| Compound | Symmetry | Case | Theory | Remark | Result |
|---|---|---|---|---|---|
| AgBC<sub>4</sub>N<sub>4</sub> | P-43m | Ti on the Ag site (Ti<sub>Ag</sub>), 1 in 4 | PBEsol | - | calculated widest gap near the Fermi level 2.464 eV; calculated gap between filled and empty levels 0.000 eV |
| Ti<sub>2</sub>Co<sub>6</sub>B | Fm-3m | - | PBEsol | - | net magnetic moment 0.08 μB per atom |
| MoNiCu | P-6m2 | neutral Mo on the Cu site (Mo<sub>Cu</sub>), 36-atom cell, from the pure elements | r2SCAN | doubtful | formation energy 1.46 eV |
| InGa<sub>2</sub>AlSb<sub>4</sub> | P-4m2 | neutral Al on the Sb site (Al<sub>Sb</sub>) (next to 2 Ga and 2 In), 32-atom cell | PBEsol | - | calculated gap between filled and empty levels 0.000 eV |